Ni3Sb in Pm-3n, neutral N interstitial, 32-atom cell, Ni-rich / DFT-PBEsol / formation energy E_f 1.3 eV